{"compound": "Pd3Ni4", "space_group": "R3m", "method": "r2SCAN", "density of states within about 0.4 eV of the Fermi level [states/eV per atom]": 1.024, "spin polarisation near the Fermi level [%]": -67.12, "largest spin moment on one atom [μB]": 1.070}